Simulation summary

1. rhombohedral Fe2Co4Pd (space group R3m): TM mean density of states in a window of roughly ±0.2 eV centred on EF 0.949 states/eV per atom, electron spin polarization in an energy window around EF -66.11 %, maximum site-projected spin moment 2.556 Bohr magnetons